First-principles data

Cs2KAs (space group P213); DFT (PBE); calculated band gap: 0.12 eV
Na<sub>3</sub>AuSe<sub>2</sub> (space group R-3c, no. 167); DFT (r2SCAN); ρ: 4.55 g/cc; decomposition energy (negative if stable): -43 meV atom⁻¹; crystal binding energy relative to isolated atoms: 2.99 eV per atom
CsRbMnF<sub>6</sub> (space group F-43m, no. 216); r2SCAN+U (remark: the magnetic order is undecided); max. atomic moment: 2.50 μB; net magnetization: 0.21 T; energy gain of the FM state over the most stable alternative spin configuration: 0.0 meV per magnetic atom
Ba4NI4F (space group Pban); r2SCAN+rVV10; ρ: 5.01 g/cc; decomposition energy (negative if stable): -5 meV atom⁻¹; crystal binding energy relative to isolated atoms: 4.21 eV per atom
FeNiP (space group P-62m, no. 189); DFT (PBE); ρ: 7.31 g/cc; decomposition energy (negative if stable): 20 meV atom⁻¹; crystal binding energy relative to isolated atoms: 4.86 eV per atom; DOS at the Fermi level: 0.75 per eV per atom
AgPaSe3 (space group Cmcm), temperature: 300; a constant relaxation time in r2SCAN with spin-orbit coupling; undoped Seebeck coefficient at 300 K: 106 μV/K
SiAs<sub>2</sub>O<sub>5</sub> (space group P-42<sub>1</sub>m, no. 113); r2SCAN+rVV10; formation energy from the elements: -1.86 eV per atom
BeAlB (space group P-3m1, no. 164); DFT (r2SCAN); bulk modulus B: 143 GPa
CaLaCuO<sub>4</sub> (space group I4mm, no. 107), treated as non-magnetic; DFT (r2SCAN); formation energy from the elements: -2.48 eV per atom
MgNi<sub>5</sub> (space group F-43m, no. 216); DFT (r2SCAN); ρ: 7.39 g/cc; decomposition energy (negative if stable): 123 meV atom⁻¹; crystal binding energy relative to isolated atoms: 4.12 eV per atom; DOS at the Fermi level: 1.14 per eV per atom
Y<sub>3</sub>Tl<sub>5</sub> (space group Cmcm, no. 63); DFT (r2SCAN); ρ: 10.03 g/cc; decomposition energy (negative if stable): -20 meV atom⁻¹; crystal binding energy relative to isolated atoms: 3.26 eV per atom; DOS at the Fermi level: 0.49 per eV per atom
cesium chromium oxide (CsCrO2) (space group Pna2_1, #33); r2SCAN+U+rVV10; max. atomic moment: 2.35 μB; net magnetization: 0.48 T; energy gain of the FM state over the most stable alternative spin configuration: 23 meV per magnetic atom
La<sub>5</sub>Pb<sub>3</sub>I (space group P6<sub>3</sub>/mcm, no. 193); DFT (PBE); ρ: 7.89 g/cc; decomposition energy (negative if stable): -21 meV atom⁻¹; crystal binding energy relative to isolated atoms: 4.24 eV per atom; DOS at the Fermi level: 0.75 per eV per atom
MnB2 (space group R-3m); DFT (r2SCAN); formation energy from the elements: -0.26 eV per atom [experiment: MnB2 (P6/mmm): formation enthalpy = -94.14 kJ/mol (298 K)]
CaSiP<sub>2</sub> (space group I-42d, no. 122); hybrid DFT (HSE06); calculated smallest direct band-gap energy E<sub>g</sub>,dir: 2.28 eV; ρ: 2.50 g/cc; decomposition energy (negative if stable): 28 meV atom⁻¹
MnCoPt (space group Imm2, no. 44); DFT (r2SCAN); ρ: 12.49 g/cc; decomposition energy (negative if stable): 247 meV atom⁻¹; crystal binding energy relative to isolated atoms: 4.81 eV per atom; DOS at the Fermi level: 0.81 per eV per atom